Crystal & Method & Remark & Dissociation constant (pKa, 25 °C) \\
\hline
acid dissociation [Fe(OH)$_2$(H$_2$O)$_3$] ⇌ [Fe(OH)$_3$(H$_2$O)]⁻ + H$_2$O + H⁺ in aqueous solution & PBE0-D3(BJ)/SMD//B3LYP-D4 with no outer waters and a literature proton hydration energy & the same calculation in ωB97M-V/SMD missed its lab check; the method's mean absolute error on like measurements is 4.1 log units & 14.7 \\